DFT results

Crystal	Space group	System	Method	Result
CsCl-type caesium auride	-	+1.2% [001] uniaxial strain	PBE+D4	energy relative to the unstrained structure 0.321 meV per atom; uniaxial stress (tension positive) 0.207 GPa
Sn$_5$Ge$_{11}$	Pmm2	(010) in-plane biaxial strain of -1.5%	MACE-MPA-0 (machine-learned potential)	energy relative to the unstrained structure 3.838 meV per atom; mean in-plane stress σ$_∥$ (positive = tensile) -1.558 GPa